| Formula | Symmetry | Case | Method | Remark | Surface formation energy [J/m2] | observed |
|---|---|---|---|---|---|---|
| hexagonal Tl₃Br₂I (112̄0) surface | P6̄m2, #187 | slab thickness = 6.8 Å | DFT-r2SCAN | doubtful: it includes the strain energy of another functional's geometry | 0.15 | - |
| ZnTe (110) surface | - | slab thickness = 13.1 Å | DFT-PBEsol | doubtful: it includes the strain energy of another functional's geometry | 0.34 | surface energy 0.56 J/m² ((110) face, fracture energy, fracture experiments) |
| orthorhombic MoGeSi (010) surface | Fdd2, #43 | slab thickness = 6.6 Å | DFT-r2SCAN | - | 1.62 | - |
| monoclinic MoP₄ (001) surface | C2/c, #15 | slab thickness = 5.4 Å | DFT-PBEsol | - | 1.22 | - |